First-principles data

r2SCAN meta-GGA gives TiCuSiP in P4/nmm a crystal density of 5.193 g/cm^3, a mean distance to the closest neighbouring atom of 2.461 Å, a unit-cell edge length a of 3.469 Å, a cell parameter along the c axis of 9.059 Å and a mean Ti-site bond distance (CN = 12) of 2.770 Å.
DFT-LDA predicts that cubic TaCo3S4 in P-43m, #215 (remark: not the ground state; doubtful: it includes the strain energy of another functional's geometry) has a ΔEf of -0.5 eV per atom.
DFT (PBEsol) gives hexagonal ScIrGa in P-6m2, #187 (remark: without LO-TO splitting) a maximum zone-center phonon frequency (no LO-TO splitting) of 252 cm^-1.
LAK gives rhombohedral NiPtBr6 in R-3, #148 (remark: not the ground state; doubtful: it includes the strain energy of another functional's geometry) a ΔEf of -0.6 eV per atom.
rSCAN predicts that tetragonal Hf2Ga in I4/mmm, #139 (with the lattice vectors of Ti2Ga) has an average DOS within approximately ±0.2 eV of the Fermi level of 0.546 states/eV per atom and a ⟨vF⟩ of 4.784 10⁵ m/s.
BEEF-vdW gives Fe2CoGe in F-43m a ΔEf of -0.1 eV per atom.
SevenNet-l3i5 (machine-learned potential) predicts that Ni3InSn2 in R32 has a VRH shear modulus G of 23.79 GPa, an E_Hill of 66.60 GPa, a highest Γ-point phonon frequency of the simulation cell of 241.6 cm^-1, an excess enthalpy over a mechanical mixture of P63/mmc NiSn and P63/mmc NiIn of -3.703 meV/atom and an isotropic Poisson ratio (VRH) of 0.400.
r2SCAN meta-GGA predicts that monoclinic Sr2CaSSe2 in C2/c, #15 has a crystal density of 3.977 g/cm^3, a mean distance to the closest neighbouring atom of 2.988 Å, a unit-cell edge length a of 7.452 Å, a lattice constant b of 12.93 Å, a cell parameter along the c axis of 7.445 Å and a cell angle beta (conventional cell) of 109.3 °.